DFT results

Calculations on Ba$_2$SmRuO$_6$ (Fm-3m) with DFT (r2SCAN) yield a separation of the two highest valence bands in the VBM spin channel of 0.26 eV.

Calculations on ZnFe$_2$Cl$_8$ (C2/m) with r²SCAN+U+rVV10 yield a separation of the two highest valence bands in the VBM spin channel of 0.01 eV.

With r²SCAN+U, we obtain for In$_2$MoSbO$_8$ (Cmmm) a separation of the two highest valence bands in the VBM spin channel of 0.18 eV.

With DFT (r2SCAN), we obtain for NbCu2NdSr2O8 (I4/mcm, no. 140) a separation of the two highest valence bands in the VBM spin channel of 0.00 eV.

With r²SCAN+U+rVV10, we obtain for KAgCo$_2$Cl$_6$ (C2/c) a separation of the two highest valence bands in the VBM spin channel of 0.03 eV.

Calculations on KCa$_2$NpBr$_8$ (P2/m) with r²SCAN+rVV10 yield a separation of the two highest valence bands in the VBM spin channel of 0.10 eV.

Calculations on Ag$_2$MgNiF$_6$ (Fm-3m) with r²SCAN+U yield a separation of the two highest valence bands in the VBM spin channel of 0.00 eV.

Calculations on CaMnOSe (Pnma) with DFT (r2SCAN) yield a separation of the two highest valence bands in the VBM spin channel of 0.00 eV.

With DFT (r2SCAN), we obtain for Ba2CuZnO4 (P4/mmm) a separation of the two highest valence bands in the VBM spin channel of 1.18 eV.

With DFT (r2SCAN), we obtain for Ba$_4$Ru$_3$O$_{10}$ (Cmce) a separation of the two highest valence bands in the VBM spin channel of 0.00 eV.

With DFT (r2SCAN), we obtain for CdNiIO$_6$ (P-31c) a separation of the two highest valence bands in the VBM spin channel of 0.05 eV.

Calculations on K2PbNp3S8 (R3m) with r²SCAN+rVV10 yield a separation of the two highest valence bands in the VBM spin channel of 0.01 eV.

With DFT (r2SCAN), we obtain for SrGeIrO$_6$ (P-31c) a separation of the two highest valence bands in the VBM spin channel of 0.00 eV.

Calculations on LiFeI$_4$ (P-42c) with r²SCAN+U+rVV10 yield a separation of the two highest valence bands in the VBM spin channel of 0.12 eV.

Calculations on Cs$_2$AgFeBr$_6$ (Fm-3m) with r²SCAN+U+rVV10 yield a separation of the two highest valence bands in the VBM spin channel of 0.66 eV.

Calculations on Li$_2$CuFeO$_4$ (P2/m) with r²SCAN+U yield a separation of the two highest valence bands in the VBM spin channel of 0.02 eV.

With DFT (r2SCAN), we obtain for Ba$_2$Cu$_2$NpS$_5$ (C2/m) a separation of the two highest valence bands in the VBM spin channel of 0.03 eV.

With DFT (r2SCAN), we obtain for Sr$_4$Ru$_2$O$_9$ (P321) a separation of the two highest valence bands in the VBM spin channel of 0.00 eV.

With DFT (r2SCAN), we obtain for Sr$_2$BiAmO$_6$ (P2$_1$/c) a separation of the two highest valence bands in the VBM spin channel of 0.04 eV.

With DFT (r2SCAN), we obtain for MnN (P-1) a separation of the two highest valence bands in the VBM spin channel of 0.08 eV.

Calculations on MgFe$_4$(PO$_4$)$_4$ (P-1) with r²SCAN+U yield a separation of the two highest valence bands in the VBM spin channel of 1.28 eV.

Calculations on NaPuSn2Br8 (P-1) with r²SCAN+rVV10 yield a separation of the two highest valence bands in the VBM spin channel of 0.08 eV and an energy separation between the spin-up and spin-down valence-band maxima of 0.49 eV.

With r²SCAN+U, we obtain for CrV$_3$O$_9$ (C2/c) a separation of the two highest valence bands in the VBM spin channel of 0.04 eV.

Calculations on Sr2YFe2GaO7 (Cc) with r²SCAN+U yield a separation of the two highest valence bands in the VBM spin channel of 0.00 eV.